{"compound": "Rb3Pm2ErO6", "space_group": "C2/m", "method": "r²SCAN", "shortest Er–O bond length [angstrom]": 2.30, "shortest Pm–O bond length [angstrom]": 2.39, "shortest Rb–O bond length [angstrom]": 2.90}